- AgTi3N2 (P63/mmc, #194): HSE06 (remark: doubtful: the average over energy may be far from the value at the Fermi level itself, and can even change the other way) D(E) averaged from about 0.4 eV below to about 0.4 eV above EF 0.453 states/eV per atom
- GaIn3Sc4Sr4 (I4mm, #107), under uniaxial strain of -1% in the [110] direction: optPBE-vdW calculated band gap 0.00 eV
- CaSnF6 (Fm-3m): LAK ΔHf -3.41 eV atom⁻¹
- Zn2Ba3P4 (C2/m, #12): PBEsol VRH shear modulus G 32.15 GPa, Hill Young's modulus EH 79.72 GPa, VRH Poisson's ratio 0.240, polycrystalline longitudinal sound velocity 4.352 km/s, aggregate shear-wave velocity VS 2.546 km/s, θD^el 288.3 K
- In2TlCsI4 (P2/m, #10), under uniaxial strain of +0.5% in the [010] direction: r²SCAN first-shell In bond distance (max.) 3.600 Å, average Poisson strain -0.199 %
- CaSn2Bi (P4/mmm): r²SCAN ΔHf -0.36 eV atom⁻¹
- CdSiCl6 (R-3, #148): DD-r2SCANH+SOC calculated minimum direct band gap 5.001 eV
- BeTe (P42/mnm, #136): PBEsol total energy per atom referenced to the wurtzite (B4) structure 66.90 meV atom⁻¹